Calculated properties

Formula	Space group	Theory	Volume [Å³/atom]
cubic InBi₃	#229	r2SCAN+rVV10	32